{"formula": "Ir(cod) adsorbed on Al/Ir-terminated IrAl(110)", "case": "cod: 1,5-cyclooctadiene", "xc": "rev-vdW-DF2", "shortest Ir–Al bond length between adsorbate and surface [Å]": 2.43, "shortest Ir(adsorbate)–Ir(surface) bond length [Å]": 2.81, "length of the longest Ir-C bond within the adsorbed species [Å]": 2.22, "longest C-C bond length in the adsorbate [Å]": 1.54}